First-principles data

1. BiCuF8(001) surface (P-1): HSE06, as a correction to r²SCAN+rVV10 ionisation energy by HSE06 12.33 eV, electron affinity by HSE06 at the most stable face 8.79 eV